Computed values

NaBC(11-20) (P63/mmc), 4.2 Å thin film / HSE / mean nearest-neighbor separation 1.809 Å / extent of the slab's atomic coordinates along the surface normal 4.175 Å / smallest interatomic separation 1.411 Å
BaRhPd2Ga4(11-20) (R-3m), 6.4 Å thin film / r²SCAN / mean nearest-neighbor separation 2.636 Å / extent of the slab's atomic coordinates along the surface normal 4.638 Å / smallest interatomic separation 2.464 Å
Zr2Zn3 (P4/mbm), (100) surface, 12.9 Å film / r²SCAN / mean nearest-neighbor separation 2.613 Å / extent of the slab's atomic coordinates along the surface normal 11.77 Å / smallest interatomic separation 2.464 Å
V9W(010) (P21/m), 4.2 Å thin film / r²SCAN / mean nearest-neighbor separation 2.383 Å / extent of the slab's atomic coordinates along the surface normal 2.067 Å / smallest interatomic separation 2.354 Å
Pb6S5(110) (C2/m), 5.9 Å thin film / GGA-PBEsol / mean nearest-neighbor separation 2.693 Å / extent of the slab's atomic coordinates along the surface normal 4.636 Å / smallest interatomic separation 2.670 Å
VMo3Ga2C2 (P3m1), (11-20) surface, 4.5 Å film / r²SCAN / mean nearest-neighbor separation 2.168 Å / extent of the slab's atomic coordinates along the surface normal 3.316 Å / smallest interatomic separation 1.960 Å
V2MoAu, slab cut parallel to the (100) plane, slab thickness of about 9 Å, indexed in the ordered cell, Au atoms nearest the surface replaced with Ag / GGA-PBEsol / mean nearest-neighbor separation 2.563 Å / thickness between the outermost atoms 8.186 Å / dNN between a substituted site and the rest of the film 2.748 Å
Nb4CuGaC2(11-20) (P-6m2), 6.2 Å thin film / GGA-PBEsol / mean nearest-neighbor separation 2.188 Å / extent of the slab's atomic coordinates along the surface normal 4.585 Å / smallest interatomic separation 2.018 Å
Y2NiIn, slab cut parallel to the (110) plane, slab thickness of about 7 Å, indexed in the ordered cell, In atoms nearest the surface replaced with Mg / GGA-PBEsol / mean nearest-neighbor separation 2.901 Å / thickness between the outermost atoms 4.808 Å / dNN between a substituted site and the rest of the film 3.270 Å
BaPd2P4(100) (I4/mmm), 6.8 Å thin film / r²SCAN / mean nearest-neighbor separation 2.365 Å / extent of the slab's atomic coordinates along the surface normal 6.486 Å / smallest interatomic separation 2.170 Å
Ru2Co2CuAl5(110) (P4/mmm), 6.3 Å thin film / GGA-PBEsol / mean nearest-neighbor separation 2.469 Å / extent of the slab's atomic coordinates along the surface normal 4.404 Å / smallest interatomic separation 2.361 Å
Mn2NiAl3(110) (P4/mmm), 5.9 Å thin film / r²SCAN / mean nearest-neighbor separation 2.536 Å / extent of the slab's atomic coordinates along the surface normal 4.150 Å / smallest interatomic separation 2.390 Å